DFT results

* vapor-phase elimination of atomic I from CF2BrI to give CF2Br: B2GP-PLYP-D3(BJ)//ωB97X-D3(BJ) (remark: not checked against measurements) energy required to break the bond at T = 0 K 1.99 eV
* the gas-phase dissociation RuH2Cl → RuH2 + Cl: B2GP-PLYP-D3(BJ)//ωB97X-D3(BJ) (remark: not checked against measurements; a species has a lower, rearranged form) energy required to break the bond at T = 0 K 3.41 eV
* the gas-phase dissociation Ti(O)H → TiH + O: PBE0-D3(BJ)//ωB97X-D3(BJ) (remark: not checked against measurements) energy required to break the bond at T = 0 K 6.75 eV
* the gas-phase dissociation HNEt2 → CH3CH2NHCH2CH2 + H, parent molecule: diethylamine: CCSD(T)//ωB97X-D3(BJ) (remark: not checked against measurements) energy required to break the bond at T = 0 K 4.31 eV
* cleavage of the SiF2–NH3 bond in gas-phase SiF2(NH3): r²SCAN-D4//ωB97X-D3(BJ) (remark: not checked against measurements) energy required to break the bond at T = 0 K 0.73 eV
* gas-phase dissociation ZrH(NHMe)3 → ZrH(NHMe)2 + NHMe: ωB97M-V//ωB97X-D3(BJ) (remark: not checked against measurements) energy required to break the bond at T = 0 K 4.12 eV
* vapor-phase elimination of atomic H from CHF2CN to give CF2CN, parent molecule: difluoroacetonitrile: PBE0-D3(BJ)//ωB97X-D3(BJ) (remark: not checked against measurements) energy required to break the bond at T = 0 K 3.82 eV
* gas-phase dissociation GeMe2(NH2)2 → GeMe2(NH2) + NH2: B2GP-PLYP-D3(BJ)//ωB97X-D3(BJ) (remark: not checked against measurements) energy required to break the bond at T = 0 K 3.71 eV
* gas-phase dissociation SiCl2(NEtMe) → SiCl2 + NEtMe: r²SCAN-D4//ωB97X-D3(BJ) (remark: not checked against measurements) energy required to break the bond at T = 0 K 2.31 eV
* cleavage of the TaF4–SiH3 bond in gas-phase Ta(SiH3)F4: ωB97M-V//ωB97X-D3(BJ) (remark: not checked against measurements) energy required to break the bond at T = 0 K 2.32 eV
* gas-phase reaction (LiI)2 → 2 LiI: r²SCAN-D4//ωB97X-D3(BJ) (remark: not checked against measurements) energy required to break the bond at T = 0 K 1.86 eV
* gas-phase dissociation (SiMe2OMe)2O → CH3Si(O)(CH3)OCH3 + SiMe2(OMe), parent molecule: 1,3-dimethoxytetramethyldisiloxane: ωB97M-V//ωB97X-D3(BJ) (remark: not checked against measurements) energy required to break the bond at T = 0 K 6.11 eV
* gas-phase dissociation GaMe(CF3) → GaMe + CF3: CCSD(T)//ωB97X-D3(BJ) (remark: not checked against measurements) energy required to break the bond at T = 0 K 1.40 eV
* vapor-phase elimination of atomic F from OF2 to give OF: CCSD(T)//ωB97X-D3(BJ) (remark: not checked against measurements) energy required to break the bond at T = 0 K 1.62 eV
* vapor-phase elimination of atomic Br from AsClBr2 to give AsClBr: CCSD(T)//ωB97X-D3(BJ) (remark: not checked against measurements) energy required to break the bond at T = 0 K 2.50 eV
* gas-phase dissociation SbH2Ph → SbH2 + Ph: r²SCAN-D4//ωB97X-D3(BJ) (remark: not checked against measurements) energy required to break the bond at T = 0 K 2.56 eV